Sn₃S₄Se₂, sheet by HSE06@PBE -> ionization potential 6.70 eV
CuRhSnSe₄ in Imma by HSE06 -> computed band gap 0.80 eV